Computed values

| Compound | Space group | Theory | Density of states within about 0.2 eV of the Fermi energy [states/eV per atom] | Average band velocity magnitude at EF [10⁵ m/s] | Hill-averaged shear modulus GH [GPa] | VRH-averaged elastic modulus E [GPa] | Poisson's ratio νH in the Hill approximation | Polycrystalline longitudinal elastic wave velocity vl [km s⁻¹] |
|---|---|---|---|---|---|---|---|---|
| RhPt2Zn | Cmmm, No. 65 | HSEsol | 0.553 | 6.544 | 115.5 | 302.0 | 0.307 | 4.992 |